DFT results

## Ti2N2O (Cc), (010) surface, 5.2 Å film
PBE results
calculated electronic band gap: 1.61 eV

## ordered Ge0.5Si0.5O2 (Pmn21)
PBE results
calculated electronic band gap: 2.92 eV

## magnesium metasilicate (MgSiO3) (C2/m), (100) face, slab thickness = 20.7 Å
PBEsol results
calculated electronic band gap: 3.28 eV
experiment: bulk MgSiO3 (enstatite, Pbca): band gap = 8.8 eV (300 K, normal-incidence specular reflectance)

## ordered Na0.5Li0.5CaHSiO4 (P1)
PBE results
calculated electronic band gap: 4.93 eV

## awaruite (Ni3Fe), (111) face, slab thickness = 8.1 Å
PBE results
calculated electronic band gap: 0.00 eV

## GaAlPAs (P3m1)
r2SCAN results
calculated electronic band gap: 1.50 eV

## wurtzite ZnSe (P63mc)
PBE results
calculated electronic band gap: 1.21 eV
experiment: band gap = 2.8 eV (wurtzite, 300 K, direct)

## ordered Sc0.75In0.25N (P2/c)
HSE06 results
calculated electronic band gap: 2.21 eV

## ordered Sn0.5Si2.5C (Cm), (010) face, slab thickness = 3.6 Å
PBE results
calculated electronic band gap: 0.88 eV

## GeSb2Se2Te2 (R3m)
HSE06 results
calculated electronic band gap: 0.56 eV

## lithium niobite (LiNbO2), (11-20) face, slab thickness = 4.3 Å
PBE results
calculated electronic band gap: 0.00 eV

## α-NaHg, (001) face, slab thickness = 10.7 Å
rev-vdW-DF2 results
calculated electronic band gap: 0.00 eV

## tin(IV) oxide (SnO2), (001)-oriented film, ~8 Å thick, outermost O replaced by Se
PBE results
calculated electronic band gap: 0.67 eV

## PdAl2, (111)-oriented film, ~14 Å thick, outermost Al replaced by Sc
PBE results
calculated electronic band gap: 0.00 eV

## In6Te3Se2S (Cm)
r2SCAN results
calculated electronic band gap: 0.86 eV

## BiSb3S3Te3 (Cm)
revPBE+D3(BJ) results
calculated electronic band gap: 0.40 eV

## zinc-blende GaAs (F-43m)
PBE0 results
calculated electronic band gap: 1.64 eV
experiment: band gap = 1.42 eV (cubic, direct)

## Rh3Te4 (C2/m), (001) face, slab thickness = 11.9 Å
PBEsol results
calculated electronic band gap: 0.00 eV
experiment: bulk Rh3Te4 (Cr3S4 type, C2/m): band gap = 0 eV (metallic, no gap)

## PdCo2Si6 (P-3m1), (10-10) face, slab thickness = 6.5 Å
PBEsol results
calculated electronic band gap: 0.00 eV

## zinc-blende boron monoarsenide
PBEsol results
calculated electronic band gap: 1.08 eV
experiment: band gap = 1.82 eV (zincblende)

## ordered In0.4Ga0.4Al0.2P (Imm2), (010) face, slab thickness = 7.9 Å
HSE06 results
calculated electronic band gap: 1.81 eV

## GaBP2 (Pmc21)
PBEsol0 results
calculated electronic band gap: 1.44 eV

## Ge3Sb6SeS2Te9, 2D sheet
PBEsol results
calculated electronic band gap: 0.19 eV

## Sb2Se2Te (R3m), sheet, 2 layers
HSE06@PBE results
calculated electronic band gap: 0.56 eV